First-principles data

* the aqueous conversion of [In(C2H3O2)(H2O)5]²⁺ (octahedral, singlet, ligand bound by 1 carboxyl O) to [In(C2H3O2)(H2O)5]²⁺ (pentagonal bipyramidal, singlet, ligand bound by 2 carboxyl O), ligand, in any protonation state: acetate: PBE0-D3(BJ)/SMD//B3LYP-D4 with no outer waters (remark: not checked against measurements) ΔG°(25 °C) 7.6 kJ mol⁻¹
* aqueous [Ru(NO3)(H2O)5]²⁺, octahedral, doublet, ligand bound by 1 O; ligand, in any protonation state: nitrate: B3LYP-D4/C-PCM with no outer waters length of the O–H bond to the most positive H atom 0.975 Å, zero-point energy 382.1 kJ mol⁻¹, number of atoms directly bonded to the ruthenium atom 6
* atomic H adsorbed on Ru(0001) precovered with 6.9 CH3 per nm², 1.02 nm² cell: rev-vdW-DF2 (remark: this method missed its lab check on clean surfaces) energy of formation from H2(g) -0.38 eV, adsorption energy penalty vs. the clean surface (positive = weaker binding) 0.24 eV
* gas-phase reaction SiH2I2 + HF → SiH2FI + HI: ωB97M(2)//PBE0-D3(BJ) (remark: not checked against measurements; the barrier from the reactants' complex may be much higher) enthalpy of activation, ΔH‡, at T = 298 K for a single step, with separated reactants as the zero of enthalpy 105.8 kJ mol⁻¹
* Ge(111) with a single fluorine atom chemisorbed on each first-layer germanium atom, etch step (*Ge)3GeF + HF(g) → (*Ge)2GeF2 + *GeH (HF breaking the Ge-Ge back bond), 1.25 nm² cell: HSE06-D3(BJ)//r2SCAN+rVV10 (remark: a structure isn't fully relaxed; its k-points omit Γ, so the gap may be too wide) theoretical thin-slab energy gap before the reaction step, taking surface states into account 1.72 eV, E_HOMO (slab, before reaction, vs. vacuum) -7.72 eV, lowest unoccupied level of the slab relative to the vacuum level before reaction -6.00 eV
* bond scission in a free Zr(SiCl3)Cl3 molecule to form ZrCl3 and SiCl3: r2SCAN-D4//ωB97X-D3(BJ) (remark: not checked against measurements) bond dissociation energy D_0 2.31 eV
* perovskite phase of SrTiO3, (111) film clamped to the lattice of SrRuO3, space group Cc: r2SCAN+rVV10 (remark: not checked against measurements) theoretical bandgap 2.4 eV
* amorphous InGaZnO_x (In/Ga/Zn molar ratio 4/1/1), O atom (bonded to 1 In and 2 Zn; 3.40 Å from the defect) at an O vacancy (charge 0; the missing O was bonded to 2 In, 1 Ga and 1 Zn; nearest metals Ga at 1.3 Å, In at 2.0 Å, In at 2.4 Å, Zn at 2.5 Å and In at 3.5 Å): r2SCAN (remark: such values missed their lab check; a learned potential made the glass) ¹⁷O quadrupole coupling constant (C_Q) -1.00 MHz, EFG asymmetry parameter η 0.67
* cristobalite-like germanium diselenide [#122], vanadium-on-germanium substitution: DD-RSH-CAM (remark: this method missed its lab check on levels) full width at half maximum of the emission band at 300 K for electron capture at charge 0 0.36 eV
* hydroxylated hexagonal La2O3(0001) (10.0 OH/nm²), C atom (in C2H5S; bonded to 2 H, C and S) of the adsorbed product of the step OH* + EtSH → SEt* + H2O, coverage 0.83 per nm²: r2SCAN ΔSCF on r2SCAN+rVV10 geometries (remark: its lab check passed, but had no case like this; one of several forms of this termination; the surface is metastable, as it has a lower form; the product may have lower forms; a little less sure, as it converged slowly) BE(C 1s) relative to E_vac of the surface prior to adsorption (single-line experimental calibration) 289.31 eV
* gas-phase dissociative ionization e⁻ + InH3(NCMe) → InH3 + MeCN⁺ + 2 e⁻, NCMe: acetonitrile: B2GP-PLYP-D3(BJ)//ωB97X-D3(BJ) (remark: not checked against measurements) thermodynamic threshold (T = 0 K) 12.63 eV
* an O vacancy near the interface of amorphous SiO2 on amorphous InGaZnO4 (model 2), 3.4 Å into the amorphous InGaZnO4 from interface 2, at a site bonded to 1 Ga + 1 In + 1 Zn: HISS (remark: one site in one model; a metastable level in HSE06; the glass itself may hold the carrier; includes a wider rearrangement of the stack; a lower structure may be missing; the same calculation in HSE06 missed its lab check) (+2/+1) charge transition level above the VBM of amorphous InGaZnO4 3.03 eV